DFT results

Compound	Symmetry	System	Theory	Remark	Result
C	Fd-3m	In migration by the vacancy mechanism, path: the lowest for long-range travel, on C's site, paired with a vacancy of C, charge +1	DD-r2SCAN	the same calculation in r2SCAN missed its lab check	migration volume (positive if pressure raises the barrier) 7.4 Å^3; rate of change of the diffusion barrier with equibiaxial tensile strain in the (001) plane, lowest value over orientations -477 meV/%; rate of change of the diffusion barrier with equibiaxial tensile strain in the (001) plane, highest value over orientations -318 meV/%; (∂Em/∂ε)_min over orientations, uniaxial stress along [110], tension positive -598 meV/%; (∂Em/∂ε)_max over orientations, uniaxial stress along [110], tension positive 126 meV/%
magnesium oxide (MgO)	-	vacancy-mediated gallium diffusion on the magnesium sublattice, path: the lowest for long-range travel, charge -1	HSE06	a rival form or path lies close; not checked against measurements	migration volume (positive if pressure raises the barrier) 4.1 Å^3; rate of change of the diffusion barrier with equibiaxial tensile strain in the (001) plane, lowest value over orientations -118 meV/%; rate of change of the diffusion barrier with equibiaxial tensile strain in the (001) plane, highest value over orientations -26 meV/%; (∂Em/∂ε)_min over orientations, uniaxial stress along [110], tension positive -143 meV/%; (∂Em/∂ε)_max over orientations, uniaxial stress along [110], tension positive 31 meV/%
4H-silicon carbide	P6₃mc	migration of the tin interstitial, path: the lowest for long-range travel within one plane, charge +2	PBEsol	a rival form or path lies close; not checked against measurements	migration volume (positive if pressure raises the barrier) 2.4 Å^3; dE_m/dε for in-plane biaxial strain, (001) plane (ε > 0 in tension) -168 meV/%; (∂Em/∂ε)_min over orientations, uniaxial stress along [100], tension positive -128 meV/%; (∂Em/∂ε)_max over orientations, uniaxial stress along [100], tension positive 59 meV/%
aluminum nitride (AlN)	-	migration of the tin interstitial, path: the lowest for long-range travel within one plane, charge 0	r²SCAN	depends on the cell's size; a rival form or path lies close; not checked against measurements	migration volume (positive if pressure raises the barrier) 0.7 Å^3; dE_m/dε for in-plane biaxial strain, (001) plane (ε > 0 in tension) 232 meV/%; (∂Em/∂ε)_min over orientations, uniaxial stress along [100], tension positive 55 meV/%; (∂Em/∂ε)_max over orientations, uniaxial stress along [100], tension positive 97 meV/%
β-Ga2O3	C2/m	Ni migration by the interstitial mechanism, path: the lowest for long-range travel along one line, charge +1	HSE06	a rival form or path lies close; not checked against measurements	migration volume (positive if pressure raises the barrier) -0.5 Å^3
wurtzite GaN	P63mc	B migration by the interstitial mechanism, path: the lowest for long-range travel within one plane, charge +3	HSE06	a rival form or path lies close; not checked against measurements	migration volume (positive if pressure raises the barrier) 1.1 Å^3; dE_m/dε for in-plane biaxial strain, (001) plane (ε > 0 in tension) -58 meV/%; (∂Em/∂ε)_min over orientations, uniaxial stress along [100], tension positive -61 meV/%; (∂Em/∂ε)_max over orientations, uniaxial stress along [100], tension positive 27 meV/%
diamond cubic Si	Fd-3m	Sn migration by the interstitial mechanism, path: the lowest for long-range travel, charge +2	PBEsol	the same calculation in r2SCAN missed its lab check	migration volume (positive if pressure raises the barrier) -5.3 Å^3; dE_m/dε for in-plane biaxial strain, (001) plane (ε > 0 in tension) 37 meV/%; (∂Em/∂ε)_min over orientations, uniaxial stress along [110], tension positive -2 meV/%; (∂Em/∂ε)_max over orientations, uniaxial stress along [110], tension positive 36 meV/%
monoclinic IGZO (InGaZnO₄)	P2/m	migration of the boron interstitial, with its cations ordered, path: the lowest for long-range travel along one line, charge +3	r²SCAN	a rival form or path lies close; not checked against measurements	migration volume (positive if pressure raises the barrier) 2.4 Å^3; dE_m/dε for in-plane biaxial strain, (001) plane (ε > 0 in tension) -20 meV/%; slope of the hopping barrier versus tensile strain for uniaxial loading along [100] -27 meV/%
α-alumina	R3̄c	vacancy-mediated carbon diffusion on the oxygen sublattice, path: the lowest for long-range travel, charge 0	HSE06	a rival form or path lies close; not checked against measurements	migration volume (positive if pressure raises the barrier) 3.9 Å^3; dE_m/dε for in-plane biaxial strain, (001) plane (ε > 0 in tension) -393 meV/%; (∂Em/∂ε)_min over orientations, uniaxial stress along [100], tension positive -244 meV/%; (∂Em/∂ε)_max over orientations, uniaxial stress along [100], tension positive -1 meV/%
molybdenum (Mo)	-	vacancy-mediated gold diffusion on the molybdenum sublattice, path: the lowest for long-range travel	PBEsol	this method missed its lab check	migration volume (positive if pressure raises the barrier) 0.4 Å^3; rate of change of the diffusion barrier with equibiaxial tensile strain in the (110) plane, lowest value over orientations -60 meV/%; rate of change of the diffusion barrier with equibiaxial tensile strain in the (110) plane, highest value over orientations 60 meV/%; (∂Em/∂ε)_min over orientations, uniaxial stress along [100], tension positive -8 meV/%; (∂Em/∂ε)_max over orientations, uniaxial stress along [100], tension positive 7 meV/%
zircon-type hafnium silicate	-	vacancy-mediated fluorine diffusion on the oxygen sublattice, path: the lowest for long-range travel, charge +1	DD-r2SCAN	a rival form or path lies close; not checked against measurements	migration volume (positive if pressure raises the barrier) -0.2 Å^3; dE_m/dε for in-plane biaxial strain, (001) plane (ε > 0 in tension) -3 meV/%; (∂Em/∂ε)_min over orientations, uniaxial stress along [100], tension positive -13 meV/%; (∂Em/∂ε)_max over orientations, uniaxial stress along [100], tension positive 10 meV/%
zinc oxide (ZnO)	-	migration of the fluorine interstitial, path: the lowest for long-range travel within one plane, charge -1	r²SCAN	a rival form or path lies close; not checked against measurements	migration volume (positive if pressure raises the barrier) 1.4 Å^3; dE_m/dε for in-plane biaxial strain, (001) plane (ε > 0 in tension) -29 meV/%; (∂Em/∂ε)_min over orientations, uniaxial stress along [100], tension positive -38 meV/%; (∂Em/∂ε)_max over orientations, uniaxial stress along [100], tension positive 21 meV/%
polar orthorhombic hafnium oxide	Pca2₁	migration of the carbon interstitial, path: the lowest for long-range travel along one line, charge +4	r²SCAN	a rival form or path lies close; not checked against measurements	migration volume (positive if pressure raises the barrier) -2.8 Å^3; dE_m/dε for in-plane biaxial strain, (001) plane (ε > 0 in tension) 48 meV/%; slope of the hopping barrier versus tensile strain for uniaxial loading along [100] 39 meV/%
zinc-blende Si₀.₅Ge₀.₅	-	migration of the phosphorus interstitial, an ordered alloy, path: the lowest for long-range travel, charge -1	r²SCAN	a rival form or path lies close; not checked against measurements	migration volume (positive if pressure raises the barrier) 0.8 Å^3; rate of change of the diffusion barrier with equibiaxial tensile strain in the (001) plane, lowest value over orientations -107 meV/%; rate of change of the diffusion barrier with equibiaxial tensile strain in the (001) plane, highest value over orientations 197 meV/%; (∂Em/∂ε)_min over orientations, uniaxial stress along [110], tension positive -61 meV/%; (∂Em/∂ε)_max over orientations, uniaxial stress along [110], tension positive 121 meV/%
B1 zirconium nitride	-	vacancy-mediated carbon diffusion on the nitrogen sublattice, path: the lowest for long-range travel	r²SCAN	a rival form or path lies close; not checked against measurements	migration volume (positive if pressure raises the barrier) 4.7 Å^3; rate of change of the diffusion barrier with equibiaxial tensile strain in the (001) plane, lowest value over orientations -385 meV/%; rate of change of the diffusion barrier with equibiaxial tensile strain in the (001) plane, highest value over orientations 10 meV/%; (∂Em/∂ε)_min over orientations, uniaxial stress along [100], tension positive -159 meV/%; (∂Em/∂ε)_max over orientations, uniaxial stress along [100], tension positive 167 meV/%
bixbyite indium oxide	-	migration of the potassium interstitial, path: the lowest for long-range travel, charge +1	r²SCAN	a rival form or path lies close; not checked against measurements	migration volume (positive if pressure raises the barrier) 3.3 Å^3; rate of change of the diffusion barrier with equibiaxial tensile strain in the (001) plane, lowest value over orientations -117 meV/%; rate of change of the diffusion barrier with equibiaxial tensile strain in the (001) plane, highest value over orientations 22 meV/%; (∂Em/∂ε)_min over orientations, uniaxial stress along [110], tension positive -40 meV/%; (∂Em/∂ε)_max over orientations, uniaxial stress along [110], tension positive 40 meV/%
gallium arsenide (GaAs)	-	migration of the lithium interstitial, path: the lowest for long-range travel, charge +1	HSE06	a rival form or path lies close; the same calculation in r2SCAN missed its lab check	migration volume (positive if pressure raises the barrier) 2.3 Å^3; dE_m/dε for in-plane biaxial strain, (001) plane (ε > 0 in tension) -12 meV/%; (∂Em/∂ε)_min over orientations, uniaxial stress along [110], tension positive -14 meV/%; (∂Em/∂ε)_max over orientations, uniaxial stress along [110], tension positive 2 meV/%
Rh	Fm-3m	Cu migration by the vacancy mechanism, path: the lowest for long-range travel, on Rh's site, paired with a vacancy of Rh	r²SCAN	a rival form or path lies close; the same calculation in PBEsol missed its lab check	migration volume (positive if pressure raises the barrier) 2.1 Å^3; rate of change of the diffusion barrier with equibiaxial tensile strain in the (111) plane, lowest value over orientations -70 meV/%; rate of change of the diffusion barrier with equibiaxial tensile strain in the (111) plane, highest value over orientations -47 meV/%; (∂Em/∂ε)_min over orientations, uniaxial stress along [100], tension positive -106 meV/%; (∂Em/∂ε)_max over orientations, uniaxial stress along [100], tension positive 32 meV/%
tungsten (W)	-	migration of the hydrogen interstitial, path: the lowest for long-range travel	r²SCAN	the same calculation in PBEsol missed its lab check	migration volume (positive if pressure raises the barrier) 0.1 Å^3; rate of change of the diffusion barrier with equibiaxial tensile strain in the (110) plane, lowest value over orientations -51 meV/%; rate of change of the diffusion barrier with equibiaxial tensile strain in the (110) plane, highest value over orientations 8 meV/%; (∂Em/∂ε)_min over orientations, uniaxial stress along [100], tension positive -32 meV/%; (∂Em/∂ε)_max over orientations, uniaxial stress along [100], tension positive 14 meV/%
diamond-cubic Ge	Fd-3m	As migration by the interstitial mechanism, path: the lowest for long-range travel, charge +1	HSE06	a rival form or path lies close; the same calculation in r2SCAN missed its lab check	migration volume (positive if pressure raises the barrier) -2.8 Å^3; rate of change of the diffusion barrier with equibiaxial tensile strain in the (001) plane, lowest value over orientations -30 meV/%; rate of change of the diffusion barrier with equibiaxial tensile strain in the (001) plane, highest value over orientations 82 meV/%; (∂Em/∂ε)_min over orientations, uniaxial stress along [110], tension positive -62 meV/%; (∂Em/∂ε)_max over orientations, uniaxial stress along [110], tension positive 62 meV/%
cubic scandium oxide	Ia3̄	migration of the carbon interstitial, path: the lowest for long-range travel, charge +4	PBEsol	a rival form or path lies close; not checked against measurements	migration volume (positive if pressure raises the barrier) -1.2 Å^3; rate of change of the diffusion barrier with equibiaxial tensile strain in the (001) plane, lowest value over orientations -84 meV/%; rate of change of the diffusion barrier with equibiaxial tensile strain in the (001) plane, highest value over orientations 74 meV/%; (∂Em/∂ε)_min over orientations, uniaxial stress along [110], tension positive -45 meV/%; (∂Em/∂ε)_max over orientations, uniaxial stress along [110], tension positive 78 meV/%
copper (Cu)	-	migration of the hydrogen interstitial, path: the lowest for long-range travel	RPBE	the same calculation in PBEsol missed its lab check	migration volume (positive if pressure raises the barrier) 1.6 Å^3; rate of change of the diffusion barrier with equibiaxial tensile strain in the (111) plane, lowest value over orientations -37 meV/%; rate of change of the diffusion barrier with equibiaxial tensile strain in the (111) plane, highest value over orientations -9 meV/%; slope of the hopping barrier versus tensile strain for uniaxial loading along [100] -2 meV/%
C54 titanium disilicide	-	vacancy-mediated silver diffusion on the titanium sublattice, path: the lowest for long-range travel along one line	RPBE	a rival form or path lies close; not checked against measurements	migration volume (positive if pressure raises the barrier) 9.0 Å^3; dE_m/dε for in-plane biaxial strain, (001) plane (ε > 0 in tension) -124 meV/%; slope of the hopping barrier versus tensile strain for uniaxial loading along [100] -73 meV/%
MnP-type nickel monosilicide	-	vacancy-mediated gallium diffusion on the nickel sublattice, path: the lowest for long-range travel along one line	PBEsol	a rival form or path lies close; not checked against measurements	migration volume (positive if pressure raises the barrier) 7.4 Å^3; dE_m/dε for in-plane biaxial strain, (001) plane (ε > 0 in tension) -68 meV/%; slope of the hopping barrier versus tensile strain for uniaxial loading along [100] -53 meV/%